Na3AgGe2S6 [P1] / DFT-r2SCAN (remark: doubtful: the cell and its end members may not have kept one structure) / energy of mixing from Ag2GeS3 and Na2GeS3 in the Cmc21 structure: 10.09 meV/atom